isolated neutral Na–K atom pair, lowest electronic state found, relative to the separated-atom limit; scalar-relativistic r2SCAN (remark: not checked against measurements); interaction energy ΔE_int at 0.125 Å: 10547.5 eV; interaction energy ΔE_int at 0.15 Å: 7728.8 eV; interaction energy ΔE_int at 0.2 Å: 4489.4 eV; interaction energy ΔE_int at 0.25 Å: 2818.3 eV; interaction energy ΔE_int at 0.3 Å: 1893.5 eV; interaction energy ΔE_int at 0.35 Å: 1349.8 eV
SiH2Cl2 adsorbed on Ni/Si-terminated NiSi(111) precovered with 0.6 iPr-dad per nm², 1.54 nm² cell, iPr-dad: 1,4-diisopropyl-1,4-diazabutadiene; rev-vdW-DF2 (remark: this method missed its lab check on clean surfaces); chemisorption or physisorption energy (negative if bound): -0.47 eV
a single Rh adatom on Rh(111) with W in a quarter of its top layer; r2SCAN+rVV10 (remark: this method missed its lab check on metal adatoms; the program warned about an electronic state; the slab's magnetism may be an artefact; the added element's arrangement is assumed); Ead, free-atom reference (negative for exothermic adsorption): -5.189 eV
freestanding (010)-oriented monoclinic ZrO2 (P21/c) thin film with a thickness of 6 cation layers, each face losing 1 O per 27 Å² and gaining 2 Cl for every O lost; PBEsol on r2SCAN+rVV10 geometries (remark: not checked against measurements); surface energy σ (mean of both faces, relative to the crystal and free HCl and H2O at 0 K): 0.9 J/m²; ΔE vs. bulk m-phase (P21/c) and free HCl and H2O at 0 K: 261.1 meV per cation; energy of the exchange reaction between the bare film and HCl, evolving H2O, per O replaced by 2 Cl (negative if exothermic): -0.659 eV; unsigned vacuum potential jump ΔV_vac between opposite faces: 0.00 eV
otherwise bare amorphous InGaZnO4 slab carrying 0.9 adsorbed HBr per nm², A = 1.16 nm² per surface cell; r2SCAN+rVV10 (remark: one patch of a glass that a learned potential made); number of severed backbonds in the slab cell: 0.0
Ca-Hf co-doped wurtzite GaN with 16.7% Ca and 16.7% Hf on the cation sites, (0001) film, in-plane biaxial strain +2%, a single quasi-random Ga32Ca8Hf8N48 configuration; r2SCAN+rVV10 (remark: not checked against measurements); static dielectric constant perpendicular to c at fixed strain: 11.60; κ33 (static, fixed strain): 14.41
ordered In0.75Al0.25As in P-43m, interstitial nickel (Ni_{i}), atomically ordered alloy; HSE (remark: a lower state may be missing; this method missed its lab check); highest stable defect charge state: 1 e; lowest thermodynamically stable charge state: 0.00 e
pristine Mo(110), reaction Ru(tmm)(CO)3 → C7H5O3Ru* + H* (by C-H scission; Ru(tmm)(CO)3 = tricarbonyl(trimethylenemethane)ruthenium) at a full inhibitor layer of pyridine (bound by pyridine → C5H4N* + ½ H2; 4.6 per nm²), less one molecule per cell,, slab cell with a surface area of 1.54 nm²; r2SCAN+rVV10 (remark: not checked against measurements; the inhibitors move aside, over an unknown barrier); transition-state energy relative to the separated reactants: 0.69 eV; activation energy from the adsorbed state: 1.28 eV; inhibitor-induced shift in transition-state energy (inhibited minus uninhibited surface, each at its best site): 5.88 eV; reaction energy to the adsorbed products, relative to the separated reactants: -0.58 eV
reaction Ti(CH3CH(CH3)OH)(CH3CH(CH3)O)(NH2)* → Ti(CH3CH(CH3)O)(NH2)* + CH3CH(CH3)OH* on N/Ti-terminated TiN(100); RPBE//rev-vdW-DF2; forward barrier Ea,fwd, referenced to the adsorbed reactant: 0.43 eV
one Mn atom on free-standing graphene with a single C vacancy, at 4% biaxial tension; rev-vdW-DF2 on r2SCAN+rVV10 geometries (remark: the same calculation in r2SCAN+rVV10 missed its lab check); adsorption energy at the most stable site, relative to the isolated atom (positive = bound): 7.18 eV; ETS (through-sheet penetration, free atom = 0): -5.81 eV; energy change from an adatom on the pristine sheet to the most stable site: -6.72 eV; relative energy of the pass-through transition state (zero: adatom on pristine sheet): -5.35 eV
C in Fd-3m, γ-line for a rigid shift of 1/6[11-2] on the (111) plane, glide set, free-electron concentration of 10×10²⁰ cm⁻³; r²SCAN (remark: not checked against measurements); unstable SFE with out-of-plane relaxation only: 5181 mJ/m²; normalized displacement at the GSFE curve maximum, with atoms relaxed only normal to the fault plane: 0.5; τ_max (relaxed only along the normal): 131.04 GPa; generalised stacking fault energy at complete slip, with relaxation restricted to the normal direction: 340 mJ/m²
bare Co(0001), C atom (bonded to 3 H and C) of intact adsorbed MeCHO, coverage 1.19 per nm²; r2SCAN ΔSCF on r2SCAN+rVV10 geometries (remark: not checked against measurements); core-level C 1s binding-energy shift (relative to C bonded to 3 H and C in gaseous MeCHO, after adding the adsorbate-free surface's work function): -1.94 eV; initial-state part of the C 1s shift (relative to C bonded to 3 H and C in gaseous MeCHO, after adding the adsorbate-free surface's work function): 0.66 eV; final-state (screening) part of the C 1s shift (relative to C bonded to 3 H and C in gaseous MeCHO, after adding the adsorbate-free surface's work function): -2.60 eV